Calculated properties

Formula; Space group; Case; Method; Remark; Result
Pt5NiGe3(010) surface; Amm2; 17.3 Å film; HSE06; -; E_vac − E_F 4.96 eV
Rh4PdAl5(110) surface; P4/mmm; 6.3 Å film; PBEsol; -; γ_surf 2.01 J m-2
Al2In4N4SbP; Cm; -; vdW-DF-cx; -; computed energy gap 0.00 eV
CaAg3Ga3; P21/m; -; PBEsol; -; bulk elastic modulus 74 GPa
Hf3Zr3Ti2N8; Cm; neutral Ti vacancy (site 2 of 2), 48-atom cell; HSEsol; -; density of states within about 0.4 eV of the Fermi energy 0.253 states/eV per atom
CoNi3Cu2(11-20) surface; P3m1; 6.2 Å film; PET-OMat-S (machine-learned potential); -; γ_surf 2.20 J m-2
Ca3FeN3; Cmcm; (001) surface, 9.9 Å film; PBEsol+DMFT; -; "maximum PM-phase persistent d-shell moment 2.713 Bohr magnetons; largest instantaneous d-shell magnetic moment 2.978 Bohr magnetons"
Co2PtNi3Al6; -; (100) film, about 12 Å thick ({102} on the underlying tetragonal axes), with Ru for the outermost Co; PBEsol; -; E_vac − E_F 4.87 eV
Al8Ge; I4/mmm; neutral vacant aluminum site (next to 11 Al and 1 Ge), 27-atom cell, Ge-rich; MACE-MPA-0 (machine-learned potential); -; E_f 0.59 eV
CsSnSb; P3m1; bismuth on the antimony site, 1 in 9; r2SCAN; -; "computed largest eigenvalue gap in the neighborhood of the Fermi level 0.341 eV; computed ε(lowest unoccupied) − ε(highest occupied) 0.341 eV"
Cs2CuAuBr6(100) surface; I4/mmm; 15.1 Å film; r2SCAN; -; γ_surf 0.13 J m-2
KGdS2(11-20) surface; R-3m; 6.1 Å film; r2SCAN; -; maximum local spin moment 6.771 Bohr magnetons
Hf5Si3; P-31m; strontium on the hafnium site (15-fold site), 1 in 30; r2SCAN+SOC; -; density of states within about 0.4 eV of the Fermi energy 0.476 states/eV per atom
VCoAs; Pnma; zirconium on the vanadium site, 1 in 8; r2SCAN; doubtful; "density of states within about 0.4 eV of the Fermi energy 0.536 states/eV per atom; spin polarization P close to the Fermi level 33.38 %; M_tot per cell 6.927 Bohr magnetons; maximum local spin moment 1.706 Bohr magnetons"
SbAlTe3(100) surface; P-1; 8.1 Å film; PBEsol; -; conduction band minimum below the vacuum level 4.18 eV
EuNiGe3(100) surface; I4mm; 4.3 Å film; PBEsol; -; magnetic moment 1.36 Bohr magnetons per atom